Within r2SCAN+rVV10, an NbOI2-type monolayer of NbOI2 (at +1% biaxial strain, uniform polarization reversal at fixed lattice, s is the path length over all atoms) (remark: not checked against measurements) is found to have a polar displacement of the metals along the metal-oxygen chain axis at s = 0.05 Å of 0.13 Å, a polar displacement of the metals along the metal-oxygen chain axis at s = 0.1 Å of 0.11 Å, a polar displacement of the metals along the metal-oxygen chain axis at s = 0.16 Å of 0.07 Å, a polar displacement of the metals along the metal-oxygen chain axis at s = 0.25 Å of 0.01 Å and a polar displacement of the metals along the metal-oxygen chain axis at s = 0.31 Å of 0.00 Å.
ZnO (zinc monoxide) in P63mc, hexagonal (wurtzite, equibiaxial tensile strain in the (11-20) plane, out-of-plane stress relaxed) was studied in r2SCAN meta-GGA, where its strain energy (at 12% biaxial strain) equals 226.0 meV/atom, its strain energy (at 13% biaxial strain) equals 263.0 meV/atom, its strain energy (at 13.5% biaxial strain) equals 280.6 meV/atom, its strain energy (at 14% biaxial strain) equals 301.2 meV/atom, its strain energy (at 14.2% biaxial strain) equals 310.7 meV/atom and its strain energy (at 14.5% biaxial strain) equals 319.6 meV/atom.
a normal Ga–O bond near the HfO2/GaN interface on the (0001) face (0.0 Å into the GaN from interface 1, the Ga face, (0001), of GaN against HfO2, total charge 0, reaction: among the atoms of Ga-O + H2, a step that breaks O-Hf, O-Hf, Hf-O, Hf-O, Hf-H, Hf-O, O-Hf and H-H and forms O-H, O-Hf, Hf-O, O-Hf, Hf-O, Hf-O, Hf-H and Hf-O) was studied in r2SCAN+rVV10 (remark: one path at one site in one model; a more direct path may be much lower; may include a change elsewhere in the stack; the top is that of the reactants' approach, before the bond breaks; not checked against measurements), where its energy of the transition state relative to the neutral site alone and H2 in the gas equals 0.92 eV.
Within rev-vdW-DF2, an ordered monolayer of the thiol C8H18S (R-SH → RS* + ½ H2, R = octyl) on (0001) face of bare rhenium (3.81 molecules per square nanometre, with 1 in the computational cell) is found to have a number of gauche bonds in the tails of 0 per cell, a mean number of bonds to the surface of 3 per molecule and a mean bond length from the molecule's S to the surface's Re of 2.63 Å.
β-Ga2O3 (C2/m) with substitutional As_Ga at a concentration of 1.6×10²¹ cm⁻³ (4.17% of Ga sites) (ordered array of neutral impurities, 6 nearest-neighbor O, pure host's r2SCAN lattice, local symmetry Cs, spin-orbit coupling neglected) was studied in LAK on r2SCAN geometries (remark: not checked against measurements; another form is close in energy, and other methods may prefer it), where its calculated mean energy of the impurity band in the gap (above the valence band edge) equals 1.83 eV, its calculated bottom of the impurity band in the gap (above the valence band edge) equals 1.54 eV, its calculated top of the impurity band in the gap (above the valence band edge) equals 1.93 eV, its filling of the impurity band in the gap equals 100 %, its share on As of the impurity band in the gap equals 29 % and its share on As's neighbors of the impurity band in the gap equals 57 %.
Within PBEsol ΔSCF on r2SCAN+rVV10 geometries, an N atom (bonded to 2 H and C, and to Al of the surface; donating an H bond to O) of intact adsorbed aniline on hydroxyl-terminated alpha-Al2O3(0001) with 5.1 terminal and 5.1 bridging OH groups per square nanometer (coverage = 0.73/nm2) (remark: not checked against measurements; at best metastable, as a reacted form is lower; a bond of the surface opens) is found to have a core-level N 1s binding-energy shift (relative to N bonded to 2 H and C in gaseous aniline) of 1.14 eV.
near-interface V_O, amorphous Al2O3 on 1L MoS2 (3.7 Å into the amorphous Al2O3 from interface 1, total charge +1, reaction: H in the O vacancy → the vacancy + H on a nearby anion) was studied in r2SCAN+rVV10 (remark: one path at one site in one model; only H's modes are counted; not checked against measurements), where its zero-point correction to the forward barrier (with hydrogen) equals -0.045 eV, its zero-point correction to the forward barrier (with deuterium) equals -0.032 eV, its zero-point correction to the reverse barrier (with hydrogen) equals -0.165 eV, its zero-point correction to the reverse barrier (with deuterium) equals -0.116 eV, its zero-point correction to the reaction energy (with hydrogen) equals 0.119 eV and its zero-point correction to the reaction energy (with deuterium) equals 0.084 eV.
Within r2SCAN ΔSCF, the Hf_Y–Ca_Y pair in cubic yttrium(III) oxide (charge 0, on the Y site with 6 O at 2.25 to 2.33 Å and the Y site with 6 O at 2.28 Å, atom: Ca with 6 O at 2.35 to 2.46 Å, part of the defect) (remark: such values missed their lab check, which had only other elements) is found to have a core-level Ca 2p binding-energy shift (relative to Ca on Y's site at charge -1) of 0.37 eV, an initial-state part of the Ca 2p shift (relative to Ca on Y's site at charge -1) of 0.37 eV and a final-state (screening) part of the Ca 2p shift (relative to Ca on Y's site at charge -1) of 0.00 eV.